Calculated properties

With r2SCAN+rVV10, we obtain for the etch step CF4(g) → CF3 (on 3 Mo) + F (on 1 Mo) (CF4 breaking its C-F bond) on bare β-Mo2N(001) (1.44 nm² cell) (remark: its electronic state is in doubt; r2SCAN+rVV10's magnetism here may be an artefact; the surface is metastable, as it has a lower form) a zero-point correction to the activation barrier from the adsorbed state of -0.08 eV and a zero-point correction to the apparent activation barrier, measured from the separated reactants of -0.06 eV.
Calculations on the etch step *RuCl3 + *Cl → RuCl4(g) (the Ru is an adatom, and takes Cl from the terrace) on Ru(10-10) with 1.1 Cl per nm² on its terrace (0.92 nm² cell) with r2SCAN+rVV10 (remark: r2SCAN+rVV10's magnetism here may be an artefact) yield a ZPE(TS) − ZPE(IS) of -0.01 eV.